Computed values

the reaction Ir(CH2CHCH2)2* + O* → Ir(CH2CHCH2)(CH2CHCH)* + OH* on Ir(111) | r2SCAN+rVV10//rev-vdW-DF2 (remark: this method puts whole depositions too far uphill) | surface reaction energy ΔE, each adsorbate in its own cell: -0.18 eV